[DFT-r2SCAN] LiBC2O6 in C2: net spin moment = 0.00 Bohr magnetons per atom
[DFT-r2SCAN] RhTi4N3 in P6_3/mmc: ΔHf = -1.60 eV atom⁻¹
[r2SCAN+rVV10] BeAlAsTe in R3m: shear modulus = 43 GPa, elastic modulus (E) = 106 GPa
[DFT-r2SCAN] HfTaN3 in Pcca: mean atomic volume = 12.1 Å³/atom
[r2SCAN+DMFT at 600 K with a fixed double counting] Hf6CrMn3Ga2N2 in Imma: magnetic-ion share of the DMFT DOS at the gap edge where that share is smaller (0 if gapless or if a wide band sets the gap) = 0.00 %
[PBEsol+DMFT at 600 K] technetium(VI) oxide in Pm-3m: magnetic-ion share of the DMFT DOS at the gap edge where that share is smaller (0 if gapless or if a wide band sets the gap) = 0.00 %
[DFT-r2SCAN] LaMoN3 in R-3: mean atomic volume = 13.9 Å³/atom
[r2SCAN+rVV10] Zr2SnO6 in Pbcn: ΔHf = -3.14 eV atom⁻¹